Simulation summary

## LiNaB2C2 (space group P-3m1, trigonal), 3/3 SL
DFT-r2SCAN results
volume: 8.5 Å3/atom